Computed values

At the r²SCAN level, the lithium silver oxide LiAgO (I4/mmm, no. 139) shows a bulk modulus of 73 GPa.

According to r²SCAN, AuGeS (Pca21) has a states at the Fermi level of 0.29 per eV per atom.

According to r²SCAN, intermetallic La₂Au₄InGa₃ (P4̄m2, no. 115) has an electrons per atom (filled shells, Ga 4p) of 2.4 and a band centre from the Fermi level (filled shells, Ga 4p) of -2.95 eV.

At the r²SCAN level, intermetallic CrRh₂Pt₃ (Fddd, no. 70) shows a mean Bader basin volume (Cr) of 9.6 Å³, a mean Bader basin volume (Rh) of 14.0 Å³ and a mean Bader basin volume (Pt) of 16.4 Å³.

At the HSE level, Tl2InSbCl6 (R3) shows a theoretical least direct gap of 3.08 eV, a theoretical band gap with spin-orbit coupling of 2.67 eV and a theoretical least direct gap with spin-orbit coupling of 2.79 eV.

According to r²SCAN, intermetallic SrMg₂ (Imma, no. 74) has a field gradient Vzz (Sr) of 2.18 ×10²¹ V/m², a field gradient's asymmetry (Sr) of 0.67, a quadrupole coupling size (Sr) of 16.1 MHz, a highest NQR line (Sr) of 2.58 MHz, a field gradient Vzz (Mg) of -0.45 ×10²¹ V/m² and a field gradient's asymmetry (Mg) of 0.83.

At the r²SCAN level, Ti2TaBi (P4/mmm) shows an interband ε2 (0.5 eV) of 15, an interband ε2 (0.75 eV) of 32, an interband ε2 (1 eV) of 41, an interband ε2 (1.25 eV) of 37, an interband ε2 (1.5 eV) of 27 and an interband ε2 (2 eV) of 22.

According to r2SCAN+rVV10, intermetallic SrInBi (Pnma, no. 62) has a plasma frequency of 1.33 eV, a rms Fermi velocity of 3.60 ×10⁵ m/s, a resistivity times mean free path of 113 ×10⁻¹⁶ Ω m², a lowest plasma frequency of 1.02 eV, a highest plasma frequency of 1.63 eV and a resistivity times mean free path along best axis of 76.8 ×10⁻¹⁶ Ω m².